| compound | symmetry | system | theory | remark | result |
|---|---|---|---|---|---|
| SbBiSe2Te | R3m | - | LDA | - | lowest Γ-point phonon frequency excluding acoustic modes (imaginary reported as negative) 50.52 cm^-1 |
| GeSi₂O₆ | C2/c | - | PBEsol | - | cell volume per atom 11.0 Å3/atom |
| Al₂GaP₂As | Cm | +3% equibiaxial strain in (001) | HSE06@PBE | - | computed minimum direct band gap 1.795 eV |
| Zn₃CdMg₂O₆ | P3m1 | - | PBEsol | - | hole eff. mass (directional harmonic avg.) 1.093 mₑ |
| Sc₂Ge₂Te₅ | P3̄m1 | [11̄00] axis strained uniaxially by -4.5% | PW91 | - | computed energy band gap 0.31 eV |
| Ni₈GeSi₇ | Cm | -0.5% equibiaxial strain in (001) | PBEsol | - | computed energy band gap 0.00 eV |
| H₂FeSeO₅ | C2/c | - | PBE | - | theoretical density 3.473 g/cc; mean distance to the closest neighbouring atom 1.505 Å; lattice parameter a 7.101 Å; lattice parameter b 8.229 Å; length of lattice vector c 7.819 Å; cell angle beta (conventional cell) 114.8 ° |
| Cd₂SeSO₈ | Pm | +2% biaxial strain parallel to (001), zero out-of-plane strain | HSE06@PBE | - | computed minimum direct band gap 4.093 eV |
| NbRh | Pmma | +4.5% shear strain between [010] and [100] | PET-MAD-S 1.6 (machine-learned potential) | - | strain energy 4.467 meV per atom; shear stress 1.994 GPa |
| WZrTe₈ | P422 | - | PET-OMat-S (machine-learned potential) | - | lowest Γ-point phonon frequency excluding acoustic modes (imaginary reported as negative) 63.89 cm^-1 |
| NiCo₂Fe₂ | I4mm | - | MACE-MPA-0 (machine-learned potential) | - | E_f 0.02 eV/atom |
| GaB₅N₃P₃ | Amm2 | - | PBE+D3(BJ) | - | average electron effective mass 0.18 mₑ |
| Hf₂Ge | I4/mcm | -1.5% equibiaxial strain in (100) | PBE | - | density of states within about 0.2 eV of the Fermi energy 0.361 states/eV per atom; strain energy 7.654 meV per atom; direction-averaged in-plane stress σ_ip (positive for tension) -4.378 GPa |
| Ti₂LuRbO₆ | Amm2 | - | PBE | doubtful | average electron effective mass 2.86 mₑ |
| RuZrSi | P6̄2m | -1% equibiaxial strain in (0001) | PBEsol | - | density of states within about 0.2 eV of the Fermi energy 0.453 states/eV per atom |
| Cd₄SiS₆ | Cc | shear strain of +1.5% between the [010] and [001] directions | PBEsol | - | hole eff. mass (directional harmonic avg.) 1.260 mₑ; strain energy 0.304 meV per atom; shear stress 0.285 GPa |